DFT results

Within r²SCAN, a (112̄0)-oriented V₇W surface in R3̄m is found to have an E_surf of 2.6 J m⁻².